amorphous In-Ga oxide (In:Ga = 1:2), O atom (bonded to 2 In and 2 Ga; 3.69 Å from the defect) at an O vacancy (charge +2; the missing O was bonded to 1 In and 2 Ga; nearest metals Ga at 2.1 Å, In at 2.1 Å, Ga at 2.2 Å, Ga at 2.6 Å and Ga at 3.4 Å) by r2SCAN (remark: not checked against measurements; a learned potential made the glass; without the cell's charged background, about 0.2 eV higher per unit of positive charge; with the core hole its sign may differ) -> initial-state contribution to the O 1s binding energy shift from the average over O atoms in the defect-free film 0.56 eV, O 1s binding energy shift without final-state effects, relative to the same atom in the absence of the defect 0.30 eV
adsorbate-free Ir(111), band of the Si-H stretch of SiH2 bonded to three Ir (the lower in wavenumber of 2 such; one mode per cell) at the reacting site before the step SiH3* → SiH2* + H* (earlier: SiH4 dissociates at its bond to H), 1.0 nm² cell by r2SCAN+rVV10 (remark: such values missed their lab check in r2SCAN+rVV10; one H had left the Si atom beforehand, which the equation doesn't show) -> ν̃_harm 2120 cm⁻¹, anharmonic frequency (Morse estimate) 2038 cm⁻¹, harmonic frequency of the deuterated isotopologue (D replacing H) 1522 cm⁻¹
α-cristobalite SiO2(101) surface with 4.9 single silanol groups/nm², reaction O-In(acac)2* + H2O → O-In(OH)(acac)* + Hacac (co-reactant's ligand exchange; following O-H* + In(acac)3 → O-In(acac)2* + Hacac; the grafted In is bonded to one O and one OH of the surface), 1.63 nm² cell by r2SCAN+rVV10 (remark: charges from the smooth valence density) -> AIM charge of the reacting In atom in the transition structure 2.04 e
monoclinic HfO2 (space group P21/c), N on O's site next to N on O's site, in its lowest form at each charge by DD-r2SCAN (remark: the spin is unsure; the supercell may bias an open shell's anisotropy; not checked against measurements) -> P_min (q = +2, E_F at VBM), lowest principal value of the elastic dipole tensor P_ij (P > 0 for expansion) 1.3 eV, middle of the three eigenvalues of the elastic dipole P, charge state q = +2, Fermi level pinned at the VBM, P > 0 for expansion 5.9 eV, maximum eigenvalue of the elastic dipole tensor P_ij for q = +2 and E_F = E_VBM (positive = expansive) 11.7 eV
isolated Fe adatom at a close-packed step edge of Cu(100) by transition-state theory on PBEsol with r2SCAN+rVV10's prefactor (remark: the same calculation in r2SCAN+rVV10 missed its lab check on barriers) -> Γ_hop per path on the terrace at 25 °C 8.3 s⁻¹, Γ_hop per path on the terrace at 100 °C 1800 s⁻¹, Γ_hop per path on the terrace at 250 °C 870000 s⁻¹, Γ_hop per path on the terrace at 400 °C 2.6e+07 s⁻¹
Si(100)(2×1) with H–Si–Si–H dimers after taking up 5.1 × 10¹⁴ HCl/cm², recoil ejection of SiH3 from the surface, kick along the outward normal to the group SiH3 as a whole, which has 1 Si-Si bond to the surface and whose Si lies 2.39 Å below the highest atom, 1.18 nm² cell at 0 K, one trajectory after a recoil of 4.047 eV by r2SCAN molecular dynamics -> largest substrate-atom displacement u_max at the instant the emitted SiH3 gets clear 1.01 Å
In-Ga-Zn oxide (amorphous, 1:2:1 metal atomic ratio), O atom (bonded to 1 In and 2 Ga; 3.61 Å from the defect) at an O vacancy holding two H (charge +2; as one H on metal and a hydroxyl; the missing O was bonded to 1 In, 1 Ga and 1 Zn; nearest metals Zn at 1.9 Å, Ga at 2.1 Å, In at 2.9 Å, Ga at 3.3 Å and Ga at 3.3 Å) by HSE06 on r2SCAN geometries (remark: such values missed their lab check; a learned potential made the glass) -> ¹⁷O NMR quadrupolar coupling parameter C_Q -3.91 MHz
an N vacancy with added Cl near the interface of Si3N4 on Si(001), 0.1 Å into the Si from interface 1 by r2SCAN (remark: one site in one model; one charge is only metastable; the same calculation in HSE06 missed its lab check) -> ε(+2/+1) − E_VBM, Si -0.06 eV
Fe/Pd(111) (single adatom, B step, triangular microfacet) by transition-state theory on RPBE with PBEsol's prefactor (remark: the same calculation in r2SCAN+rVV10 missed its lab check on barriers; the adatom is metastable, as it's lower once it enters or rearranges the surface; the slab's magnetism may be an artefact) -> hop frequency per pathway along the bottom of the step at 25 °C 9.9e+06 s⁻¹, hop frequency per pathway along the bottom of the step at 100 °C 1.2e+08 s⁻¹, hop frequency per pathway along the bottom of the step at 250 °C 2e+09 s⁻¹, hop frequency per pathway along the bottom of the step at 400 °C 9.8e+09 s⁻¹
the reaction HCOOH* → HCOO* + H* on Ru(0001) precovered with 2.0 CH2CHCHCH2 per nm², 1.02 nm² cell by harmonic transition-state theory on RPBE//rev-vdW-DF2 -> log10 of the rate constant of the forward reaction in s⁻¹ at 200 °C 12.7, log10 of the rate constant of the forward reaction in s⁻¹ at 300 °C 12.8, log10 of the rate constant of the forward reaction in s⁻¹ at 400 °C 12.9, lg(k_rev/s⁻¹) at 300 °C, site-normalised, unit coverages 4.9
Rh(110) with one Rh atom 4.0 Å below the surface replaced by Sc by RPBE on rescaled rev-vdW-DF2 geometries (remark: the same calculation in rev-vdW-DF2 missed its lab check on pure metals) -> ΔE_sub (Sc from Sc(s), Rh to Rh(s)) -2.14 eV
polar orthorhombic (Pca21) HfO2 with Be on 3.12% of the cation sites and compensating vacancies on 1.56% of the O sites, (111) film at 0% biaxial strain, one quasi-random Hf31BeO63 cell, uniform polarization reversal with the polar and spacer layers swapping roles by r2SCAN+rVV10 (remark: another path to the same state is lower) -> average volume per cation in the transition-state structure 34.51 Å³, calculated band-gap energy (at the transition state) 4.50 eV